Calculated properties

[GGA-PBEsol] CoSi (P2_13), site-exchange disorder, LRO parameter η = 0.75 (η = 1 perfectly ordered, η = 0 random), spins initialized parallel: typical nearest-neighbor distance d(Co–Co) = 2.55 Å, typical d_NN(Co→Si) = 2.25 Å, typical nearest-neighbor distance d(Si–Si) = 2.52 Å
[GGA-PBEsol] Ru (P63/mmc), randomly placed Co atoms on Ru sites, 12.0 per 100 lattice sites, begun with parallel moments: typical nearest-neighbor distance d(Co–Co) = 2.61 Å, typical d_NN(Co→Ru) = 2.56 Å, typical nearest-neighbor distance d(Ru–Ru) = 2.59 Å